PtMnSb (I-4m2, No. 119) was studied in vdW-DF-cx (remark: not the ground state), where its electronic density of states near the Fermi level (within about 0.4 eV) equals 0.485 states/eV per atom and its largest atomic spin magnetic moment equals 3.933 μ_B. Experiment gives PtMnSb (half-Heusler, F-43m) an ordered moment of 4.02 μB (for Mn, spin moment only, XMCD sum rules). W3VS7Se (P3m1, No. 156) (+1.2% biaxial strain parallel to (0001)) was studied in DFT (LDA), where its electronic density of states near the Fermi level (within about 0.4 eV) equals 0.201 states/eV per atom, its degree of spin polarisation around E_F equals -12.52 % and its largest atomic spin magnetic moment equals 0.478 μ_B. Within rev-vdW-DF2, Ti2WMoTe8 (P-6m2) (+0.8% uniaxial strain along [1-100]) is found to have an electronic density of states near the Fermi level (within about 0.4 eV) of 0.415 states/eV per atom, an E(ε) − E(0) of 0.368 meV atom⁻¹ and an axial stress under uniaxial loading (tensile positive) of 0.678 GPa. Within DFT (PBE), V3CrO8 (C2/m, No. 12) (-1.5% biaxial strain parallel to (100)) is found to have an electronic density of states near the Fermi level (within about 0.4 eV) of 0.441 states/eV per atom, a degree of spin polarisation around E_F of 74.11 %, a largest atomic spin magnetic moment of 2.455 μ_B, an E(ε) − E(0) of 4.164 meV atom⁻¹ and a ⟨σ_∥⟩ (tension positive) of -4.348 GPa. W3Hf5Si6Ge2 (Pmm2, No. 25) (-2.4% strain applied along the [010] axis) was studied in DFT (PBEsol), where its electronic density of states near the Fermi level (within about 0.4 eV) equals 0.471 states/eV per atom, its E(ε) − E(0) equals 2.949 meV atom⁻¹ and its axial stress under uniaxial loading (tensile positive) equals -2.329 GPa. Within DFT (LDA), Cu2SbBr (P3m1) (at 2 GPa) is found to have an electronic density of states near the Fermi level (within about 0.4 eV) of 0.367 states/eV per atom. Within AM05, Hf3NbO8 (I-42m, No. 121) (remark: doubtful) is found to have an electronic density of states near the Fermi level (within about 0.4 eV) of 0.338 states/eV per atom. Nb3Mo5N8 (Cm, No. 8) (+0.8% strain applied along the [100] axis) was studied in DFT (PBE) (remark: doubtful: the differences between the cells may be largely numerical noise or rounding), where its electronic density of states near the Fermi level (within about 0.4 eV) equals 0.448 states/eV per atom. scheelite-type YCrO4 (+2% biaxial strain parallel to (001)) was studied in SCAN, where its electronic density of states near the Fermi level (within about 0.4 eV) equals 0.243 states/eV per atom, its degree of spin polarisation around E_F equals 99.99 % and its largest atomic spin magnetic moment equals 1.012 μ_B. TiMoN2 (P-6m2, No. 187) (P-6m2 site ordering, fraction of unlike pairs = 12%) was studied in DFT (r2SCAN), where its electronic density of states near the Fermi level (within about 0.4 eV) equals 0.416 states/eV per atom. Within DFT (PBE), ZrHf5C6 (C2/m, No. 12) is found to have an electronic density of states near the Fermi level (within about 0.4 eV) of 0.147 states/eV per atom. La2PtO4 (Fmmm, No. 69) (in the unit cell of La2NiO4) was studied in DFT (PBEsol) (remark: doubtful), where its electronic density of states near the Fermi level (within about 0.4 eV) equals 0.209 states/eV per atom. Within DFT (LDA), NbPt2Al3 (Pmc21, No. 26) (in the unit cell of NbPt2Si3) is found to have an electronic density of states near the Fermi level (within about 0.4 eV) of 0.568 states/eV per atom. Within DFT (PBEsol), NbSi2C3 (P3m1, No. 156) (remark: doubtful: the average over energy may be far from the value at the Fermi level itself, and can even change the other way) is found to have an electronic density of states near the Fermi level (within about 0.4 eV) of 0.305 states/eV per atom. W2GeSiO8 (Pmmm, No. 47) was studied in r2SCAN+rVV10 (remark: doubtful), where its electronic density of states near the Fermi level (within about 0.4 eV) equals 0.318 states/eV per atom. SnSi11 (C222) was studied in GFN1-xTB (tight binding), where its electronic density of states near the Fermi level (within about 0.4 eV) equals 0.506 states/eV per atom.